Simulation summary

We ran SevenNet-0 (machine-learned potential) on cubic MnRhCd₂ (Fm-3m, #225) (at 1.5 GPa) and found that its mean atomic volume is 17.1 A^3/atom.

We ran DFT (PBEsol) on rhombohedral Ti₂CuAl₂ (R3m, #160) and found that its average DOS within approximately ±0.2 eV of the Fermi level is 0.787 states/eV per atom, its polarization-averaged intraband plasma energy is 3.575 eV, its bare in-plane plasma frequency ω_p,ab is 4.260 eV, its ω_p ∥ c is 1.429 eV, its direction-averaged ρλ is 15.43 10⁻¹⁶ Ω m² and its ab-plane ρ × λ is 11.09 10⁻¹⁶ Ω m².

When HfIr2TiO8 (Pm) (at 8 GPa) is calculated with r2SCAN meta-GGA, the mean atomic volume is 10.8 A^3/atom.

We ran DFT (PBEsol) on rhombohedral Cu₃Co₃O₈ (R-3m, #166) and found that its average DOS within approximately ±0.4 eV of the Fermi level is 0.749 states/eV per atom, its spin polarization around the Fermi energy is 10.56 % and its maximum local spin moment is 2.034 μ_B.